Calculated properties

ωB97M-V//r2SCAN+rVV10 run on ClF3 adsorbed on aminated monoclinic HfO2(001), with 3.8 bridging NH2 and 3.8 bridging OH per nm², coverage 0.95 per nm², intact (remark: not checked against measurements; the surface is metastable, as it has a lower form; at best metastable, as a reacted form is lower in r2SCAN+rVV10) finished: adsorption energy (negative if bound) = -0.44 eV
RPBE//rev-vdW-DF2 run on chlorine atom adsorbed on Al/Co-terminated CoAl (110) at a CH3 precoverage of 6.6 per nm², A = 0.91 nm² (remark: the same calculation in rev-vdW-DF2 missed its lab check on clean surfaces) finished: adsorption energy (negative if bound) = -2.42 eV, change in adsorption energy from the clean surface (positive if weaker) = 0.82 eV
ωB97M-V//r2SCAN+rVV10 run on PH3/r-GeO2(110) (clean), non-dissociative adsorption, θ = 0.93 nm⁻² (remark: not checked against measurements; depends on the slab's thickness) finished: adsorption energy (negative if bound) = -1.16 eV
rev-vdW-DF2 run on (CH3)3CNH2(ad) on an Ir(111) slab preloaded with 3.1 acac ligands per nm², 1.61 nm² cell, acac: acetylacetonate (remark: this method missed its lab check on clean surfaces; the layer rearranges into a higher form than its reference, and a lower one may exist; the layer has a lower arrangement that the search missed; the search may have missed a lower arrangement of the layer) finished: adsorption energy (negative if bound) = -0.44 eV
rev-vdW-DF2 run on Cl adatom on the Al-terminated (100) surface of NiAl (remark: this method missed its lab check) finished: adsorption energy (negative if bound) = -4.32 eV, formation energy (against HCl(g) and H2(g)) = -2.04 eV
RPBE//rev-vdW-DF2 run on Ni(CO)4 on nickel-terminated δ-Ni2Si(100) (axes b < a < c) with a pre-existing CH3 coverage of 5.7 per nm², A = 1.05 nm² (remark: the same calculation in rev-vdW-DF2 missed its lab check on clean surfaces; the layer rearranges into a higher form than its reference, and a lower one may exist; it may split as it lands) finished: adsorption energy (negative if bound) = 0.21 eV
r2SCAN+rVV10 run on HBr on AlN(10-10) capped by one F per surface Al and one H per surface N, non-dissociative adsorption, θ = 1.08 nm⁻² (remark: not checked against measurements) finished: adsorption energy (negative if bound) = -0.44 eV
r2SCAN+rVV10//rev-vdW-DF2 run on TiCpCl3 adsorbed on Si-terminated C54-TiSi2(111) precovered with 17.6 Ti per nm², 1.36 nm² cell (remark: the same calculation in rev-vdW-DF2 missed its lab check on clean surfaces; the program warned about an electronic state; an adsorbed state may be short-lived; it may split as it lands) finished: adsorption energy (negative if bound) = -4.67 eV
optB88-vdW//rev-vdW-DF2 run on Ni(CO)4 adsorbed on Si-terminated NiSi2(111) precovered with 5.2 CO per nm², 1.15 nm² cell (remark: the same calculation in rev-vdW-DF2 missed its lab check on clean surfaces) finished: adsorption energy (negative if bound) = -0.69 eV, change in adsorption energy from the clean surface (positive if weaker) = -0.19 eV
optB88-vdW//rev-vdW-DF2 run on adsorbed CH3OH on the Al-terminated ZrAl3(110) slab in the D0₂₃ structure (remark: the same calculation in rev-vdW-DF2 missed its lab check) finished: adsorption energy (negative if bound) = -0.81 eV, formation energy (against CH4(g), H2O(g) and H2(g)) = 0.34 eV
optB88-vdW//rev-vdW-DF2 run on SiH2I2 adsorbed on the Cl-precovered (8.1 nm⁻²), Si-terminated (112) surface of tetragonal MoSi2, A = 1.24 nm² (remark: the same calculation in rev-vdW-DF2 missed its lab check on clean surfaces; the surface itself rearranges; the layer has a lower arrangement that the search missed; may include a further rebuilding of the surface) finished: adsorption energy (negative if bound) = -0.63 eV, change in adsorption energy from the clean surface (positive if weaker) = 0.08 eV
HSE06-D3//r2SCAN+rVV10 run on RuCp2 adsorbed on bare Ge(111), with adatoms and rest atoms (2×2), non-dissociative adsorption, θ = 0.60 nm⁻² (remark: the same calculation in r2SCAN+rVV10 missed its lab check) finished: adsorption energy (negative if bound) = -0.80 eV
RPBE//rev-vdW-DF2 run on SiHCl3 on Co/Si-terminated CoSi(100) in the presence of preadsorbed chlorine (8.5 × 10¹⁴ atoms/cm²), A = 1.17 nm² (remark: the same calculation in rev-vdW-DF2 missed its lab check on clean surfaces; the surface itself rearranges) finished: adsorption energy (negative if bound) = 0.21 eV
rev-vdW-DF2 run on atomic Cl adsorbed on Si-terminated IrSi(011) (axes b < a < c) precovered with 5.1 OH per nm², 1.57 nm² cell (remark: this method missed its lab check on clean surfaces) finished: adsorption energy (negative if bound) = -2.84 eV, change in adsorption energy from the clean surface (positive if weaker) = 0.81 eV
rev-vdW-DF2 run on atomic I adsorbed on Ru/Si-terminated CsCl-type RuSi(110) precovered with 3.1 PF3 per nm², A = 0.97 nm² (remark: this method missed its lab check on clean surfaces) finished: adsorption energy (negative if bound) = -2.64 eV, change in adsorption energy from the clean surface (positive if weaker) = 0.09 eV
HSE06-D3//r2SCAN+rVV10 run on MoF6 adsorbed on a bare InP(110) slab, non-dissociative adsorption, θ = 0.68 nm⁻² (remark: the same calculation in r2SCAN+rVV10 missed its lab check) finished: adsorption energy (negative if bound) = -1.07 eV